Calculated properties

crystal; space group; system; theory; surface energy σ [J/m^2]
tetragonal FeTcTi2; P4/mmm; (211) surface plane; DFT (r2SCAN); 2.69